{"compound": "Co3PdH", "space_group": "Pm-3m", "method": "r²SCAN", "volume per atom [Å³/atom]": 9.9}
{"compound": "CeUO4", "space_group": "R-3m", "method": "r2SCAN+U", "volume per atom [Å³/atom]": 13.7}
{"compound": "KMoSe2", "space_group": "Cmmm", "system": "no spin", "method": "r²SCAN", "volume per atom [Å³/atom]": 27.1}
{"compound": "KPdO2(NO3)", "space_group": "P3", "method": "r2SCAN+rVV10", "volume per atom [Å³/atom]": 13.5}